Simulation summary

crystal & system & theory & remark & transition level above valence band of orthorhombic HfO2 (+1/0) [eV] & transition level above valence band of orthorhombic HfO2 (0/-1) [eV] \\
\hline
interstitial H near the orthorhombic HfO2(100)/amorphous SiO2 interface & o-HfO2, d = 3.5 Å from interface 1, coordinated by 1 O for q = +1 and by 3 Hf for q = -1 & HISS & one site in one model; a metastable level in HSE06; the H stays a proton, with its electrons on the stack's own atoms; the same calculation in HSE06 missed its lab check & 6.30 & 3.02 \\